Computed values

compound, symmetry, functional, result
SrMg5As4, "P-3m1, no. 164", PBEsol, elastic modulus C13 28.34 GPa; elastic modulus C33 91.43 GPa; elastic modulus C44 31.83 GPa; Poisson's ratio (Voigt–Reuss–Hill average) 0.267; polycrystalline longitudinal sound velocity 5.018 km/s; transverse acoustic velocity v_T in polycrystalline form 2.828 km/s
YAuO2, "R-3m, no. 166", LDA, elastic modulus C13 111.1 GPa; elastic modulus C33 316.4 GPa; elastic modulus C44 8.17 GPa; Poisson's ratio (Voigt–Reuss–Hill average) 0.401
BeCdGe2P4, "I-4, no. 82", PBEsol, elastic modulus C13 58.57 GPa; elastic modulus C33 127.6 GPa; elastic modulus C44 61.29 GPa; Poisson's ratio (Voigt–Reuss–Hill average) 0.252; polycrystalline longitudinal sound velocity 5.919 km/s; transverse acoustic velocity v_T in polycrystalline form 3.410 km/s
ScCdGa, "P-6m2, no. 187", HSE06, elastic modulus C13 42.90 GPa; elastic modulus C33 117.4 GPa; elastic modulus C44 53.56 GPa; Poisson's ratio (Voigt–Reuss–Hill average) 0.240; polycrystalline longitudinal sound velocity 4.754 km/s; transverse acoustic velocity v_T in polycrystalline form 2.781 km/s